Simulation summary

Crystal, System, Method, Shortest Ge-Br distance (center to ligand) [Å], Longest Ge-Br distance (center to ligand) [Å], Ge-I distance [Å], Smallest Br-Ge-Br angle [degrees], Largest Br-Ge-Br angle [degrees], Smallest Br-Ge-I angle [degrees]
gaseous GeBr3I⁻, "doublet, anion of: tribromoiodogermane", ωB97X-D3(BJ), 2.380, 2.460, 2.754, 102, 103, 106